DFT results

r2SCAN+rVV10 run on amorphous Si₃N₄ (NH₂: 4.3 nm⁻², NH: 4.3 nm⁻²), surface Si atom (bonded to 4 N, and to O of the adsorbate; 1.7 Å below the adsorbate-free surface's top heavy atom) beside intact adsorbed butanal, θ = 0.86 nm⁻² (remark: one small patch, and a learned potential made the glass; the surface is metastable, as it has a lower form; at best metastable, as a reacted form is lower) finished: shortest Si-N bond distance = 1.75 angstrom, d_max(Si–N) = 1.92 angstrom, silicon–oxygen bond distance to the adsorbate = 1.76 angstrom